Calculated properties

| crystal | symmetry | theory | remark | HSE06 Fermi surface complexity factor for electrons | minimum eigenvalue of the electron effective mass tensor at the HSE06 level [m_0] | m_e* (HSE06, heaviest direction) [m_0] | smallest HSE06 direct gap between the first and second conduction bands near the band edge [eV] | assured electron Fermi-surface complexity factor N_v*K* at the HSE06 level | assured electron DOS mass m_de calculated with the HSE06 hybrid functional [m_0] |
|---|---|---|---|---|---|---|---|---|---|
| monoclinic GaCd2AgTe4 | Cm, No. 8 | hybrid DFT (HSE06) | - | 0.8 | 0.09 | 0.17 | 1.28 | 0.8 | 0.09 |
| SbF3 | Ama2 | hybrid DFT (HSE06) | - | 5.1 | 0.969 | 3.31 | 0.23 | 2.4 | 2.44 |
| wurtzite-stannite SnHgAg2S4 | - | hybrid DFT (HSE06) | - | 0.9 | 0.14 | 0.15 | 1.23 | 0.9 | 0.14 |
| SnF2 | P41212 | hybrid DFT (HSE06) | - | 2.7 | 0.71 | 0.94 | 0.00 | 2.7 | 1.65 |
| BiSb3F20 | C2 | hybrid DFT (HSE06) | - | 0.7 | 2.18 | 3.51 | 2.22 | 0.7 | 2.25 |
| trigonal InBaGeF | P3m1, No. 156 | hybrid DFT (HSE06) | - | 5.6 | 0.04 | 3.01 | 1.33 | 5.6 | 0.19 |
| monoclinic Ba3Ge2P4 | P21/c, No. 14 | hybrid DFT (HSE06) | - | 3.6 | 0.51 | 2.42 | 0.00 | 3.5 | 1.87 |
| defect chalcopyrite In2HgTe4 | I-4, No. 82 | hybrid DFT (HSE06) | - | 0.9 | 0.10 | 0.14 | 0.94 | 0.9 | 0.11 |
| 2H-tungsten diselenide | - | hybrid DFT (HSE06) | - | 5.8 | 0.50 | 0.50 | 0.69 | 5.8 | 1.62 |
| rhombohedral silver hexachlororhenate (Ag2ReCl6) | R-3, No. 148 | hybrid DFT (HSE06) | without spin-orbit coupling | 1.5 | 2.61 | 3.02 | 0.10 | 1.1 | 2.56 |
| monoclinic In3SbSe6 | C2/m, No. 12 | hybrid DFT (HSE06) | - | 1.8 | 0.23 | 4.28 | 0.02 | 1.8 | 0.64 |
| orthorhombic Ag3PSe4 | Pmn21, No. 31 | hybrid DFT (HSE06) | - | 0.9 | 0.19 | 0.23 | 0.75 | 0.9 | 0.20 |